First-principles data

We ran r2SCAN on cubic InRuCoHf in F4̄3m, no. 216 (remark: metallic, and in good metals electrons carry most of the heat) and found that its bulk over shear modulus is 1.71, its longitudinal sound speed is 4.91 km/s, its transverse sound speed is 2.81 km/s, its mean sound speed is 3.13 km/s, its Debye temperature is 370 K and its minimum lattice thermal conductivity is 0.93 W/(m K).